Calculated properties

- Rh2CoAl3 [P4/mmm]: PET-OMat-S (machine-learned potential) lowest zone-centre optic mode frequency (negative when imaginary) 118.2 cm^-1
- Sb4AlP4As [I-4m2], in the In4AlP4As lattice: HSE06 (remark: doubtful) density of states N(E) averaged over approximately EF ± 0.2 eV 0.341 states/eV per atom
- pyrite-type platinum diantimonide [Pa-3], -2.25% (001) biaxial strain: HSE06 calculated VBM–CBM gap 0.00 eV; vs observed: unstrained PtSb2 (Pa-3): band gap = 0.1 eV (indirect, approximate, optical absorption)
- Mg2CdZn2S5 [I-4m2]: OFR2 me* 0.22 m_e
- RbLaIn2I6 [R3]: LDA (remark: doubtful: it includes the strain energy of another functional's geometry) ΔHf -1.29 eV per atom
- Be2SnGeP2As2 [C2]: GGA-PBEsol bulk modulus K 77 GPa
- In2Ga6Se7S [P3m1]: r²SCAN-L me* 0.17 m_e
- Cs4H4TeSSe2 [Cm]: HSE06 (remark: doubtful: it relaxed to a cell whose proportions differ from the given one's by over 8%) calculated VBM–CBM gap 3.59 eV
- Rb4SSe [P4/mmm]: B1WC calculated minimum direct band gap 2.897 eV
- Na2TlSbSe4 [I-42m]: PET-OMat-S (machine-learned potential) lowest zone-centre optic mode frequency (negative when imaginary) 17.23 cm^-1
- VGaO2 [R-3m]: PBEsol+DMFT calculated VBM–CBM gap 0.00 eV
- ZrMo2N [P4/nmm]: r²SCAN density of states N(E) averaged over approximately EF ± 0.2 eV 0.496 states/eV per atom